Calculated properties

Task: estimate the PET-OMat-S (machine-learned potential) result for MgBeSi2P4 in I-4, No. 82.
Answer: enthalpy of formation -0.37 eV atom⁻¹

Q: What does GAM give for MgBi2O4 in C2/m, No. 12 (remark: doubtful)?
A: The hole effective mass (harmonic mean over directions) is 1.045 m0.

Task: estimate the r2SCAN result for Cd3Zn3Se5Te in P3m1, No. 156 (+1.6% biaxial strain in the (0001) plane, other dimensions held).
Answer: calculated lowest direct band-gap energy E_dir 0.879 eV

Task: estimate the r2SCAN result for WRuNi2 in I4/mmm, No. 139.
Answer: DOS near EF (about ±0.2 eV) 1.059 states/eV per atom and mean magnitude of the group velocity on the Fermi surface 2.501 10⁵ m/s